First-principles data

1. ScRhO3 (P21/c), (1 1 -1) surface plane: r²SCAN surface energy 1.9 J/m²
2. Zn2Al3CrO8 (R-3m): HSE calculated least direct gap 5.34 eV, density 4.82 g/cm³, energy above competing phases 2 meV/atom
3. ScZr3Sb2 (I4mm): r2SCAN, with faces that a learned potential relaxed and DFT didn't formation energy of a 5 nm particle, from slabs that a learned potential relaxed and DFT didn't -0.513 eV per atom
4. Ti2InN MAX phase, (10-10) surface plane: GGA-PBEsol surface energy 1.6 J/m²